DFT results

Within DD-RSH-CAM, Pt$_{\mathrm{Be}}$ in wurtzite BeO is found to have a shortest Pt–Be separation, defect charge -4 of 2.16 Å and a distance of the Pt atom from the lattice site, charge -4 of 0.08 Å.